Computed values

compound  symmetry  system  method  result
chalcopyrite ZnGeP2  I-42d  -  HSEsol+SOC  lowest zone-center optical phonon frequency (negative if imaginary) 99.94 cm-1
ordered SnS0.25Se0.75  Pmmm, no. 47  -  DFT-PBEsol  lowest zone-center optical phonon frequency (negative if imaginary) -61.17 cm-1
Ti3TaC  Pm-3m, no. 221  -  SevenNet-l3i5 (machine-learned potential)  lowest zone-center optical phonon frequency (negative if imaginary) 113.9 cm-1
BaMgPt2Al  I-4m2, no. 119  -  hybrid DFT (HSE06)  lowest zone-center optical phonon frequency (negative if imaginary) 83.90 cm-1
Mg6ZnGa  Pm-3  -  DFT-PBEsol  lowest zone-center optical phonon frequency (negative if imaginary) 78.98 cm-1; dimensionless electron–phonon coupling λel-ph 0.421; mean free path le of conduction electrons at room temperature 9.533 nm
Ir4Ga4AlB  C2/m  -  DFT-PBEsol  lowest zone-center optical phonon frequency (negative if imaginary) 35.45 cm-1
Sr2CN2F2  P-3m1, no. 164  uniaxial strain ∥ [1-100]: +1%  optB88-vdW  lowest zone-center optical phonon frequency (negative if imaginary) 69.01 cm-1
FrNa2AsO4  I-42m, no. 121  -  DFT-PBEsol  lowest zone-center optical phonon frequency (negative if imaginary) 74.10 cm-1; one-third of the trace of the high-frequency dielectric tensor 2.914; n∞ (orientational average) 1.707; double refraction (ne − no) 0.006
MgSiO3 post-perovskite  Cmcm  +1.12% shear strain between [010] and [100]  PET-OMat-S (machine-learned potential)  lowest zone-center optical phonon frequency (negative if imaginary) 192.4 cm-1
Cs2PbF2At2  I4/mmm  at 1.5 GPa  DFT (r2SCAN)  lowest zone-center optical phonon frequency (negative if imaginary) -90.08 cm-1; one-third of the trace of the high-frequency dielectric tensor 4.122; n∞ (orientational average) 2.030; double refraction (ne − no) 0.392
BeZnS2  P-4m2  -  DFT-PBEsol  lowest zone-center optical phonon frequency (negative if imaginary) 144.2 cm-1; one-third of the trace of the high-frequency dielectric tensor 5.750; average lattice thermal conductivity at room temperature 30.16 W/m-K; lattice thermal conductivity perpendicular to the c axis at room temperature 33.85 W/m-K; lattice thermal conductivity in the c direction at room temperature 22.80 W/m-K; directionally averaged lattice thermal conductivity at room temperature without isotope scattering 33.44 W/m-K
Ag2BiGaS4  I-4, no. 82  -  DFT-PBEsol  lowest zone-center optical phonon frequency (negative if imaginary) 21.57 cm-1; one-third of the trace of the high-frequency dielectric tensor 8.528; n∞ (orientational average) 2.920